Simulation summary

GGA-PBEsol run on Ag5H3F2 (space group C2/m) finished: E_f = -0.27 eV per atom
optB86b-vdW run on CrPt2 (space group Immm) (remark: not the ground state; doubtful) finished: electronic density of states near the Fermi level (within about 0.2 eV) = 0.897 states/eV per atom, Fermi velocity averaged over the Fermi surface = 3.560 10⁵ m/s
GGA-PBEsol run on Ag3NbSeTe3 (space group R3m, no. 160) finished: electron effective mass m* = 1.02 m₀
GGA-PBEsol run on Mn3ZnS2Te2 (space group R3m, no. 160), using the Cd3ZnS2Te2 cell parameters finished: calculated bandgap energy = 0.00 eV
HSE06 hybrid DFT run on Ba2NiAgN (space group P4/mmm, no. 123) finished: bulk modulus K = 54 GPa
GGA-PBEsol run on B6NP5 (space group Pmm2, no. 25) finished: V/N = 10.6 Å³ per atom
PET-MAD-S 1.6 (machine-learned potential) run on TiRh2Li (space group P4/mmm, no. 123) finished: bulk modulus K = 136 GPa
GGA-PBEsol run on Pd3Ag (space group Pm-3m), -0.75% biaxial strain in the (001) plane (remark: without LO-TO splitting) finished: highest optical phonon frequency at Γ = 223 1/cm
r2SCAN+rVV10 run on Ge3S4Se2 (space group P3m1, no. 156) finished: a-axis lattice constant = 3.475 Å, unit-cell parameter c = 17.95 Å, theoretical density = 4.460 g/cm³, avg. NN distance r_NN = 2.448 Å
GGA-PBEsol run on In2BiAs (space group I-42d) finished: E_f = -0.05 eV per atom
PET-OMat-S (machine-learned potential) run on Sc2AsPSe6Te2 (space group P1, no. 1) finished: E_f = -0.53 eV per atom
HSE03 run on NaICl2 (space group R-3m, no. 166) finished: calculated direct gap E_g,dir = 3.417 eV, directionally averaged hole effective mass (harmonic mean) = 2.023 m₀
SCAN+rVV10 run on Mg4S2SeTe (space group P4mm) finished: electron effective mass m* = 0.33 m₀
HSE06 hybrid DFT run on Fr2CuBr5 (space group P4/mmm, no. 123) (remark: doubtful: it relaxed to a cell whose proportions differ from the given one's by over 8%) finished: V/N = 41.1 Å³ per atom
r2SCAN meta-GGA run on diamond (carbon), -1.2% uniaxial strain parallel to [111] finished: a-axis lattice constant = 3.550 Å, theoretical density = 3.565 g/cm³, avg. NN distance r_NN = 1.526 Å, d_min(C–first shell) = 1.526 Å, longest C bond length in the first coordination shell = 1.541 Å, mean ε_trans = 0.057 % [experiment: unstrained C (cubic, Fd-3m): density 3.51 g/cm³; unstrained C (diamond, Fd-3m): a = 3.566 Å]
HSE06 hybrid DFT run on CoNiCu8 (space group P2/m) finished: E_f = -0.01 eV per atom
r2SCAN meta-GGA run on SrCuGe (space group I41md) finished: electronic density of states near the Fermi level (within about 0.2 eV) = 0.448 states/eV per atom
HSE06 hybrid DFT run on cubic boron phosphide, +1.5% shear deformation between [001] and [110] finished: calculated bandgap energy = 1.94 eV [experiment: unstrained BP (F-43m): band gap 2.0 eV (298 K)]
r2SCAN meta-GGA run on In2SnBi2 (space group C2/m, no. 12), ε_biax = -1% in the (100) plane finished: avg. in-plane stress (+ = tension) = -0.624 GPa
PET-OMat-S (machine-learned potential) run on Sr2ScAg3 (space group P4/mmm, no. 123) finished: E_f = -0.24 eV per atom
HSE06 hybrid DFT run on wurtzite-derived Mg2SbN3, -2.4% uniaxial strain parallel to [001] finished: calculated direct gap E_g,dir = 2.676 eV
PET-MAD-S 1.6 (machine-learned potential) run on AlY2Sc (space group P4/mmm, no. 123) (remark: doubtful: it relaxed to a cell whose proportions differ from the given one's by over 8%) finished: V/N = 26.6 Å³ per atom
DFT-LDA run on ZrRuNiZn (space group Pmmm) finished: electronic density of states near the Fermi level (within about 0.2 eV) = 0.192 states/eV per atom, Fermi velocity averaged over the Fermi surface = 4.681 10⁵ m/s
r2SCAN meta-GGA run on Lu4Te3S3 (space group Pm, no. 6) finished: E_f = -1.88 eV per atom